First-principles data

compound & symmetry & functional & lattice constant a [Å] & lattice constant c [Å] & density [g/cm³] \\
\hline
GaSrGeH & P3m1 & r2SCAN meta-GGA & 4.214 & 4.997 & 4.990 \\